[r²SCAN+rVV10] otherwise hydrogen-terminated Si(110) surface, reaction Cl* + H* → HCl(g) (recombinative desorption) at two top atoms that face each other across a trough (Si-Cl and Ge-H), lateral cell area of 1.25 nm²: ZPE correction to the barrier = -0.09 eV, ΔE_ZPE of the reaction, with the products at infinite separation = -0.07 eV